First-principles data

Within r2SCAN+rVV10, HfCp(NMe2)3 adsorbed on Si(111), with one CH3 on each top Si atom (coverage 0.87 per nm², intact) is found to have a Bader net charge on the adsorbed molecule or its fragments of 0.00 e and an adsorbate-induced shift of the vacuum level of -0.03 eV.

Rh(acac)(CO)2 adsorbed on Rh(111) precovered with 23.5 B per nm² (1.57 nm² cell, acac: acetylacetonate) was studied in rev-vdW-DF2 (remark: the surface itself rearranges; the layer has a lower arrangement that the search missed; the search may have missed a lower arrangement of the layer), where its net adsorbate charge (Bader partitioning of the electron density) equals -2.74 e, its adsorption-induced work function shift Δφ equals -0.72 eV and its highest harmonic vibrational frequency of the adsorbate equals 3062 1/cm.

Within r2SCAN+rVV10, COS on clean NiAl(110) (coverage 1.08 per nm², intact) (remark: at best metastable, as a reacted form is lower in r2SCAN+rVV10) is found to have a Bader net charge on the adsorbed molecule or its fragments of -1.55 e and a ΔWF on adsorption of 0.16 eV.

Within rev-vdW-DF2, cyclo[CCCHCHCHCH] adsorbed on Al-terminated RuAl(100) is found to have a net adsorbate charge (Bader partitioning of the electron density) of -1.52 e, a work function change upon adsorption at one adsorbate per 1.07 nm² of 0.65 eV and a highest harmonic vibrational frequency of the adsorbate of 3080 1/cm.

NH3 on α-cristobalite SiO2 (101) with 4.9 CH3 groups bonded to Si per square nanometre (coverage 0.61 per nm², intact) was studied in r2SCAN+rVV10, where its Bader net charge on the adsorbed molecule or its fragments equals 0.01 e and its adsorbate-induced shift of the vacuum level equals 0.07 eV.

Within r2SCAN+rVV10, SiHCl3 adsorbed on the clean Ru(0001) surface (coverage 0.99 per nm², intact) (remark: at best metastable, as a reacted form is lower in r2SCAN+rVV10) is found to have a Bader net charge on the adsorbed molecule or its fragments of -0.02 e and a ΔWF on adsorption of -1.31 eV.

Within r2SCAN+rVV10, adsorbed HfCl4 on amorphous InGaZnO4 at an OH coverage of 6.9 groups per nm² (coverage 0.86 per nm², intact) (remark: one small patch, and a learned potential made the glass; the surface is metastable, as it has a lower form; a bond of the surface opens) is found to have a Bader net charge on the adsorbed molecule or its fragments of -0.19 e and an adsorbate-induced shift of the vacuum level of 1.43 eV.

Si-terminated PtSi(011) slab (axes b < a < c) carrying adsorbed NH was studied in rev-vdW-DF2 (remark: the surface itself rearranges), where its net adsorbate charge (Bader partitioning of the electron density) equals -1.42 e, its work function change upon adsorption at one adsorbate per 1.58 nm² equals -0.29 eV and its highest harmonic vibrational frequency of the adsorbate equals 3463 1/cm.

Within r2SCAN+rVV10, SiMe3Cl adsorbed on hydroxylated wurtzite ZnO(10-10), with 3.0 terminal OH, 3.0 bridging OH and 3.0 H2O per nm² (coverage 0.75 per nm², intact) (remark: at best metastable, as a reacted form is lower in r2SCAN+rVV10) is found to have a Bader net charge on the adsorbed molecule or its fragments of 0.01 e and an adsorbate-induced shift of the vacuum level of -0.39 eV.

Within rev-vdW-DF2, Ti(HN(CH3)2)(N(CH3)2)2CpN adsorbed on N/Ti-terminated TiN(100) is found to have a net adsorbate charge (Bader partitioning of the electron density) of -1.08 e, a work function change upon adsorption at one adsorbate per 1.34 nm² of 0.20 eV and a highest harmonic vibrational frequency of the adsorbate of 3160 1/cm.

Within rev-vdW-DF2, AlH(CH3) adsorbed on Al-terminated θ-CuAl2(001) precovered with 2.2 hfac per nm² (1.83 nm² cell, hfac: hexafluoroacetylacetonate) (remark: the layer rearranges into a lower form than its reference; the search may have missed a lower arrangement of the layer) is found to have a net adsorbate charge (Bader partitioning of the electron density) of 0.18 e, an adsorption-induced work function shift Δφ of -0.07 eV and a highest harmonic vibrational frequency of the adsorbate of 3026 1/cm.

Within rev-vdW-DF2, atomic fluorine adsorbed on the Si-terminated (112) surface of tetragonal MoSi2 with 7.3 preadsorbed silicon atoms per nm² (1.24 nm² cell) (remark: the surface itself rearranges; the layer rearranges into a lower form than its reference; the search may have missed a lower arrangement of the layer) is found to have a net adsorbate charge (Bader partitioning of the electron density) of -0.87 e, an adsorption-induced work function shift Δφ of 0.11 eV and a highest harmonic vibrational frequency of the adsorbate of 602 1/cm.

NH2NH/Mo(321) was studied in rev-vdW-DF2, where its net adsorbate charge (Bader partitioning of the electron density) equals -0.52 e, its work function change upon adsorption at one adsorbate per 1.11 nm² equals -0.67 eV and its highest harmonic vibrational frequency of the adsorbate equals 3343 1/cm.

CH3NC(CH2)NCH3* on CoSi2(111) (Si-terminated) with 5.4 Cl per nm² pre-adsorbed (1.12 nm² cell) was studied in rev-vdW-DF2 (remark: the surface itself rearranges; the layer has a lower arrangement that the search missed), where its net adsorbate charge (Bader partitioning of the electron density) equals -2.06 e, its adsorption-induced work function shift Δφ equals -0.22 eV and its highest harmonic vibrational frequency of the adsorbate equals 3024 1/cm.

Within r2SCAN+rVV10, CO adsorbate on hydroxylated monoclinic HfO2(-111) with surface densities of 2.3 nm⁻² terminal OH, 2.3 nm⁻² bridging OH and 2.3 nm⁻² H2O (coverage 0.76 per nm², intact) is found to have a Bader net charge on the adsorbed molecule or its fragments of -0.01 e and an adsorbate-induced shift of the vacuum level of -0.11 eV.

Within rev-vdW-DF2, COOH/Co(0001) is found to have a net adsorbate charge (Bader partitioning of the electron density) of -0.49 e, a work function change upon adsorption at one adsorbate per 0.85 nm² of -0.07 eV and a highest harmonic vibrational frequency of the adsorbate of 3560 1/cm.

SiF2CH3 adsorbed on Ni-terminated δ-Ni2Si(100) (axes b < a < c) was studied in rev-vdW-DF2, where its net adsorbate charge (Bader partitioning of the electron density) equals 0.05 e, its work function change upon adsorption at one adsorbate per 1.05 nm² equals 0.09 eV and its highest harmonic vibrational frequency of the adsorbate equals 3042 1/cm.

CH3C(CH3)N/Cu(111) was studied in rev-vdW-DF2, where its net adsorbate charge (Bader partitioning of the electron density) equals -0.44 e, its work function change upon adsorption at one adsorbate per 0.9 nm² equals -1.02 eV and its highest harmonic vibrational frequency of the adsorbate equals 3023 1/cm.

Within rev-vdW-DF2, adsorbed NH2 on Hf/N-terminated HfN(100) (remark: the program warned about an electronic state) is found to have a net adsorbate charge (Bader partitioning of the electron density) of -0.66 e, a work function change upon adsorption at one adsorbate per 1.03 nm² of -0.04 eV and a highest harmonic vibrational frequency of the adsorbate of 3413 1/cm.

Within rev-vdW-DF2, SiHCl2 adsorbed on Si-terminated ZrSi2(021) (axes c < a < b) is found to have a net adsorbate charge (Bader partitioning of the electron density) of -0.42 e, a work function change upon adsorption at one adsorbate per 0.92 nm² of 0.08 eV and a highest harmonic vibrational frequency of the adsorbate of 1746 1/cm.

Me2AlCl on Cl-terminated Ge(111) (one Cl per top-layer Ge atom) (coverage 0.80 per nm², intact) was studied in r2SCAN+rVV10, where its Bader net charge on the adsorbed molecule or its fragments equals 0.02 e and its adsorbate-induced shift of the vacuum level equals 0.09 eV.

CH3N(CH2)CH2/Ni(111) was studied in rev-vdW-DF2, where its net adsorbate charge (Bader partitioning of the electron density) equals -0.27 e, its work function change upon adsorption at one adsorbate per 0.85 nm² equals -1.24 eV and its highest harmonic vibrational frequency of the adsorbate equals 3031 1/cm.

Within rev-vdW-DF2, P2 adsorbed on Al/Sc-terminated Al3Sc(111) is found to have a net adsorbate charge (Bader partitioning of the electron density) of -2.41 e, a work function change upon adsorption at one adsorbate per 1.16 nm² of 0.22 eV and a highest harmonic vibrational frequency of the adsorbate of 340 1/cm.

Within r2SCAN+rVV10, Zr(NEtMe)4 adsorbed on bare MgO(100) (coverage 0.71 per nm², intact) is found to have a Bader net charge on the adsorbed molecule or its fragments of -0.25 e and an adsorbate-induced shift of the vacuum level of -0.08 eV.

NH3 adsorbed on a free monolayer of MoSe2 (coverage 0.66 per nm², intact) was studied in r2SCAN+rVV10, where its Bader net charge on the adsorbed molecule or its fragments equals 0.02 e and its adsorbate-induced shift of the vacuum level equals -0.41 eV.

Hf(OEt)4 adsorbed on amorphous Al2O3 with 7.2 OH per nm² (coverage 0.45 per nm², intact) was studied in r2SCAN+rVV10 (remark: one small patch, and a learned potential made the glass; the surface is metastable, as it has a lower form; a bond of the surface opens), where its Bader net charge on the adsorbed molecule or its fragments equals -0.12 e and its adsorbate-induced shift of the vacuum level equals 0.02 eV.

Within rev-vdW-DF2, Ir(Me-amd) adsorbed on Al/Ir-terminated IrAl(110) (Me-amd: N,N'-dimethylacetamidinate) is found to have a net adsorbate charge (Bader partitioning of the electron density) of -0.83 e, a work function change upon adsorption at one adsorbate per 1.02 nm² of -1.41 eV and a highest harmonic vibrational frequency of the adsorbate of 3049 1/cm.

CH2N(CH)CH2/Pt(111) was studied in rev-vdW-DF2, where its net adsorbate charge (Bader partitioning of the electron density) equals 0.10 e, its work function change upon adsorption at one adsorbate per 1.29 nm² equals -0.85 eV and its highest harmonic vibrational frequency of the adsorbate equals 3084 1/cm.

Within rev-vdW-DF2, Si-terminated IrSi(011) slab (axes b < a < c) carrying adsorbed IrH is found to have a net adsorbate charge (Bader partitioning of the electron density) of -0.89 e, a work function change upon adsorption at one adsorbate per 1.57 nm² of 0.07 eV and a highest harmonic vibrational frequency of the adsorbate of 2032 1/cm.

Within rev-vdW-DF2, Ti(CH3C(CH3)O) adsorbed on Al-terminated Al3Ti(110) is found to have a net adsorbate charge (Bader partitioning of the electron density) of -0.57 e, a work function change upon adsorption at one adsorbate per 1.4 nm² of -0.43 eV and a highest harmonic vibrational frequency of the adsorbate of 3015 1/cm.